- Cu2NI (C2): DFT-PBEsol I-site bond length averaged over the 4 nearest neighbours 3.053 Å
- MnGaSe2I (P2/m): DFT-PBEsol (remark: not the ground state) I-site bond length averaged over the 4 nearest neighbours 2.893 Å